Computed values

| compound | space group | system | theory | remark | result |
|---|---|---|---|---|---|
| 4H-SiC | P63mc | Sc on Si's site next to interstitial H, 4H polytype, charge 0, on the Si site with 4 C at 1.88 to 1.89 Å, atom: Sc with 4 C at 2.10 to 2.16 Å, part of the defect | r2SCAN meta-GGA | - | net Bader charge on Sc in the ground state 1.73 e |
| an extra Sc atom in hydrogenated amorphous silicon nitride (SiN:H) with 20% H | - | charge +3, mean over cells' lowest sites | r2SCAN meta-GGA | the glass is a bond-switching model | electrons lost by Sc according to Bader charge analysis 2.02 e; net spin moment 0.0 μB |